Simulation summary

Calculations on substitutional hydrogen on an oxygen site, H_O, in amorphous aluminum tin zinc oxide (Al:Sn:Zn = 1:2:4) with HISS (remark: a learned potential made the glass; not checked against measurements; some of its traps are shallow in r2SCAN, and may ionise in a larger cell; at some sites another trap is over 1 eV lower) yield a σ[ε(+1/-1)], site-to-site of 0.36 eV and a σ[ε(+1/-1)] over sites, any downhill hops included for each charge state of 0.37 eV.
Calculations on an O vacancy holding one H in amorphous In-Y oxide (In:Y = 5:1) with HSE06 hybrid DFT (remark: a learned potential made the glass; not checked against measurements; the RPA puts such levels lower in energy; some of its traps are shallow in r2SCAN, and may ionise in a larger cell) yield a σ[ε(+1/-1)], site-to-site of 0.25 eV and a σ[ε(+1/-1)] over sites, any downhill hops included for each charge state of 0.24 eV.
With DD-PBE0, we obtain for interstitial O in a non-crystalline In-Ga-Zn mixed oxide (In:Ga:Zn = 4:1:1 by moles of metal) (remark: a learned potential made the glass; not checked against measurements, and a related check on crystals missed) a σ[ε(0/-2)], site-to-site of 0.19 eV and an intersite standard deviation of the height of the (0/-2) level above the top of the valence band of 0.19 eV.
With DD-PBE0, we obtain for substitutional Cl on the O site in amorphous In-Zn-O (In:Zn = 1:1) (remark: a learned potential made the glass; not checked against measurements; some sites trap no further electrons; some of its traps are shallow in r2SCAN, and may ionise in a larger cell) a σ[ε(+1/-1)], site-to-site of 0.26 eV.
With r2SCAN meta-GGA, we obtain for a-In-Si-O (In:Si = 14:1) containing an H_i defect (remark: a learned potential made the glass; not checked against measurements; the RPA puts such levels lower in energy) a width (standard deviation) of the distribution of (+1/-1) transition levels over sites (charge -1 limited to the hydride form) of 0.14 eV.